Calculated properties

IrAu3OF4 (P-1) was studied in r2SCAN, where its mass per unit volume equals 10.41 g/cm^3, its energy relative to competing phases equals 2 meV atom⁻¹, its cohesive energy E_c equals 3.60 eV per atom and its total density of states (TDOS) at E_F equals 0.23 per eV per atom. In experiments on Fe3O4 (inverse spinel, Fd-3m), the density is 5.2 g/cm³. Fe3O4 (Pm) was studied in r²SCAN+U, where its mass per unit volume equals 5.09 g/cm^3 and its energy relative to competing phases equals 10 meV atom⁻¹. Within r2SCAN, Pd2CoZr (Pc) is found to have a mass per unit volume of 9.97 g/cm^3, an energy relative to competing phases of 82 meV atom⁻¹, a cohesive energy E_c of 5.21 eV per atom and a total density of states (TDOS) at E_F of 0.27 per eV per atom. Mg2Ag2SiO5 (Ama2) was studied in r2SCAN, where its mass per unit volume equals 4.94 g/cm^3, its energy relative to competing phases equals 24 meV atom⁻¹ and its cohesive energy E_c equals 4.98 eV per atom. TiScMnO5 (P2_1/m) was studied in r²SCAN+U, where its mass per unit volume equals 3.92 g/cm^3 and its energy relative to competing phases equals 24 meV atom⁻¹. Mg6CuLiO8 (Fm-3m) was studied in HSE06, where its mass per unit volume equals 3.93 g/cm^3. BiRhCo (I-4m2) was studied in vdW-DF-cx, where its mass per unit volume equals 11.32 g/cm^3, its energy relative to competing phases equals 492 meV atom⁻¹ and its total density of states (TDOS) at E_F equals 1.62 per eV per atom. Within r2SCAN, Ta2Mg3N4 (Cm) is found to have a mass per unit volume of 7.86 g/cm^3, an energy relative to competing phases of 45 meV atom⁻¹, a cohesive energy E_c of 5.63 eV per atom and a total density of states (TDOS) at E_F of 0.20 per eV per atom. Within r2SCAN, LiCuP2N4 (I-4) is found to have a mass per unit volume of 4.16 g/cm^3, an energy relative to competing phases of 11 meV atom⁻¹ and a cohesive energy E_c of 4.54 eV per atom. InPt3As5 (P-3) was studied in r²SCAN+rVV10, where its mass per unit volume equals 10.57 g/cm^3, its energy relative to competing phases equals 82 meV atom⁻¹, its cohesive energy E_c equals 4.55 eV per atom and its total density of states (TDOS) at E_F equals 0.12 per eV per atom. W4Ta2Hf (R-3m) was studied in r2SCAN, where its mass per unit volume equals 16.98 g/cm^3, its energy relative to competing phases equals 71 meV atom⁻¹, its cohesive energy E_c equals 7.80 eV per atom and its total density of states (TDOS) at E_F equals 0.53 per eV per atom. NiSrF6 (R-3) was studied in r2SCAN, where its mass per unit volume equals 4.55 g/cm^3, its energy relative to competing phases equals -139 meV atom⁻¹ and its cohesive energy E_c equals 4.21 eV per atom. Y2BiO5 (P21/c) was studied in r²SCAN+rVV10, where its mass per unit volume equals 6.70 g/cm^3, its energy relative to competing phases equals 17 meV atom⁻¹ and its cohesive energy E_c equals 6.10 eV per atom. SrBiNbO5 (Pca21) was studied in r2SCAN, where its mass per unit volume equals 6.71 g/cm^3, its energy relative to competing phases equals 45 meV atom⁻¹ and its cohesive energy E_c equals 5.65 eV per atom. Experimentally, AlLiH4 (P21/c) has a cohesive energy of 1472.7 kJ/mol (standard enthalpy of atomisation at 298 K). Experimentally, AlLiH4 (phase not stated) has a density of 0.917 g/cm³ (298 K, monoclinic). AlLiH4 (Pbcn) was studied in r2SCAN, where its mass per unit volume equals 1.25 g/cm^3, its energy relative to competing phases equals 8 meV atom⁻¹ and its cohesive energy E_c equals 2.64 eV per atom. CsCdAs (P-6m2) (no spin) was studied in r²SCAN+rVV10, where its mass per unit volume equals 5.18 g/cm^3 and its cohesive energy E_c equals 2.25 eV per atom.